Simulation summary

Task: estimate the HSE result for B on Al's site next to interstitial H in wurtzite AlN (space group P63mc) (charge 0, spin 1/2, about Cs symmetry, nucleus: Al with 4 N at 1.89 to 1.93 Å, 3.13 Å from the atom with the most spin, mean of 2 alike) (remark: this charge is never the stable one; the isotropic part lacks core polarization).
Answer: principal ²⁷Al hyperfine value (smallest in size) 18.2 MHz, principal ²⁷Al hyperfine value (middle in size) 18.8 MHz and principal ²⁷Al hyperfine value (largest in size) 22.8 MHz